Calculated properties

We ran r2SCAN+rVV10 on a neutral As vacancy defect in SrAs3 [No. 12] (8j site at (0.14, 0.23, 0.81), As-rich conditions) and found that its formation energy before relaxation is 1.47 eV.

When silicon dissolved at low concentration in ErPdAs [No. 62] is calculated with r²SCAN (remark: it replaces As; with a chemical potential of -0.84 eV for the replaced atom), the ΔH_sol (elemental solute reference) is -0.07 eV.

When BiInS2 [No. 156] is calculated with r2SCAN+rVV10, the volume per atom is 29.4 Å3/atom.

When a Sc vacancy defect in BiScS3 [No. 11] (growth conditions giving the lowest defect formation energy) is calculated with r2SCAN+rVV10 with HSE06 band edges (remark: further charges may be stable), the defect formation energy at mid-gap is 1.06 eV.

We ran HSE06 on a La-on-Ca substitution in CaZnO2 [No. 33] and found that its (+/0) thermodynamic transition level above the valence band edge is 3.77 eV and its donor ionization energy (+/0) is 0.07 eV.

We ran r2SCAN with HSE06 band edges on a N-on-O substitution in orthorhombic Ba2SiO4 (Wyck. 4c, x/a = 0.49, y/b = 0.25, z/c = 0.58) and found that its (2+/+) thermodynamic transition level above the valence band edge is 1.50 eV, its (2+/+) thermodynamic transition level below the conduction band edge is 4.92 eV, its (+/0) thermodynamic transition level above the valence band edge is 1.61 eV, its donor ionization energy (+/0) is 4.81 eV, its acceptor ionization energy (0/−) is 2.72 eV and its (0/−) thermodynamic transition level below the conduction band edge is 3.70 eV.

We ran r²SCAN on a D022 VPt3(1 1 2) slab [No. 139] (VPt3-terminated, with VPt3 beneath) and found that its isotropic part of the surface stress tensor (positive for tension) is 2.9 N/m.

We ran HSE06 on a gamma-In2Se3(11-20) slab (Se-terminated, with Se and In6Se6 beneath, from the bulk band edges) and found that its IP is 6.41 eV.

We ran r²SCAN on a CsK2(10-10) slab [No. 194] (terminated by a half-occupied layer of K, with 2 K and Cs2K beneath) and found that its out-of-plane displacement of outer potassium atoms (positive away from the slab centre) is -0.26 Å.

We ran r2SCAN+rVV10 with HSE06 band edges on a Te-on-Sb substitution in Sb2S3 [No. 12] (lattice site 4i, frac. coords [0.13, 0, 0.49]) and found that its ZPL energy for hole capture by the -1 charge state is 0.85 eV, its lattice relaxation energy for hole capture by the -1 charge state is 0.36 eV, its average phonon energy for hole capture in charge state -1 is 19 meV, its lower-bound estimate of the Huang–Rhys parameter S for hole trapping in charge state -1 is 19.2, its classical activation energy for non-radiative capture of a hole by the defect with charge -1 is 0.17 eV and its emission maximum assuming radiative hole capture by a center of charge -1 is 0.49 eV.

We ran r²SCAN on silicon dissolved at low concentration in 4H hexagonal Ag (remark: it replaces Ag) and found that its ΔH_sol (elemental solute reference) is 0.78 eV, its solution energy referenced to the solute chemical potential at saturation is 0.78 eV and its volume change of the host lattice is -2.9 Å³ per solute atom.

We ran r2SCAN+rVV10 on an Ag3SnSe2S2(0 0 1) slab [No. 5] (Ag-terminated, with Se beneath and, on the other side, Se-terminated, with Ag beneath) and found that its averaged surface energy E_surf is 0.44 J/m^2 and its average isotropic surface stress (positive = tensile) is 0.2 N/m.

We ran r2SCAN with HSE06 band edges on a H interstitial defect in beta-ZnC2O4 (growth conditions giving the lowest defect formation energy) and found that its defect formation energy at mid-gap is 1.24 eV.

When a Cu2GaAlTe4(1 0 1) slab [No. 82] (Te-terminated, with Ga beneath, from the bulk band edges) is calculated with r2SCAN+rVV10, the IP is 4.89 eV.

We ran r2SCAN with HSE06 band edges on a Zr-on-Y substitution in Y2ScInS6 [No. 146] (3a site at (0, 0, 0)) (remark: further charges may be stable) and found that its number of unpaired electrons (q = +1) is 0.00 and its number of unpaired electrons (q = 0) is 1.

When a BaIrO2(1 1 0) slab [No. 63] (Ba-terminated, with O beneath) is calculated with r²SCAN, the out-of-plane displacement of outer barium atoms (positive away from the slab centre) is -0.24 Å.